{"formula": "Ag₃Cu₃SbSn", "sg": "Pmm2, orthorhombic", "xc": "DFT-PBEsol", "D(E) averaged from about 0.2 eV below to about 0.2 eV above EF [states/eV per atom]": 0.216}
{"formula": "V2Se8I", "sg": "I422", "case": "+0.75% uniaxial strain along [110]", "xc": "DFT-PBE", "strain energy Es [meV/atom]": 0.026, "uniaxial normal stress (compression negative) [GPa]": 0.095}
{"formula": "arsenopyrite (iron arsenic sulfide)", "case": "-0.75% biaxial strain in the (001) plane", "experimental value": "unstrained FeAsS (P21/c): band gap = 0.78 eV", "xc": "DFT-HSE06", "remark": "doubtful: differences from other cells or methods may come from unequal k-meshes, smearings or other settings", "theoretical Eg [eV]": 1.46}
{"formula": "GeS₂Sn₄Te₃", "sg": "I4mm, tetragonal", "case": "at 1 GPa", "xc": "LAK", "remark": "doubtful: the gap is so narrow that the bands may be crossed or inverted", "theoretical Eg [eV]": 0.04}
{"formula": "zincblende Si₀.₅Ge₀.₅", "sg": "F-43m, cubic", "case": "+1.5% biaxial strain in the (001) plane", "experimental value": "Si0.5Ge0.5 (alloy, amorphous): optical gap = 1.43 eV (film, hydrogenated a-Si,Ge:H, about 50 at.% Ge, magnetron sputtered, Tauc plot)", "xc": "GLLB-SC", "theoretical Eg [eV]": 0.68}
{"formula": "BaBiLi", "sg": "P-62m, hexagonal", "xc": "DFT-PBE", "direction-averaged hole mass mh (harmonic mean) [m_0]": 0.143, "isotropic shear modulus μ (Hill approximation) [GPa]": 15.57, "E_VRH [GPa]": 38.98, "stiffness matrix element C11 [GPa]": 38.33, "stiffness matrix element C12 [GPa]": 16.77}
{"formula": "NiPdSi₄", "sg": "R-3m, rhombohedral", "case": "at 2.5 GPa", "xc": "DFT-PBEsol", "volume per atom [Å³/atom]": 14.3}
{"formula": "silicon carbide", "sg": "P6₃/mmc, hexagonal", "xc": "PET-OMAD-S (machine-learned potential)", "E − E(P3m1) [meV/atom]": 725.5}
{"formula": "ordered Sn₀.₅Si₀.₅O₂", "sg": "Cmmm, orthorhombic", "xc": "revPBE", "remark": "doubtful: it includes the strain energy of another functional's geometry", "formation enthalpy [eV per atom]": -1.79}
{"formula": "As₂GaTl", "sg": "P4/mmm, tetragonal", "case": "on the lattice of TlInAs2", "xc": "DFT-PBE", "D(E) averaged from about 0.2 eV below to about 0.2 eV above EF [states/eV per atom]": 0.437, "mean Fermi speed [10⁵ m/s]": 8.143}
{"formula": "SrPbZrSnO6", "sg": "Pm", "xc": "DFT-r2SCAN", "theoretical Eg [eV]": 2.93}
{"formula": "WMoN2", "sg": "R3", "xc": "DFT-PBEsol", "D(E) averaged from about 0.4 eV below to about 0.4 eV above EF [states/eV per atom]": 0.449, "isotropic shear modulus μ (Hill approximation) [GPa]": 248.1, "E_VRH [GPa]": 616.0, "stiffness matrix element C11 [GPa]": 642.2, "stiffness matrix element C12 [GPa]": 240.8, "stiffness matrix element C13 [GPa]": 251.7}